Calculated properties

compound; system; theory; B–H distance (center to ligand) [Å]; r(B-N) [Å]; θ(H–B–H) [deg]; H–B–N valence angle [deg]
gaseous BH3(NMe3); name: trihydrido(trimethylamine)boron; ωB97X-D3(BJ); 1.218; 1.644; 113; 106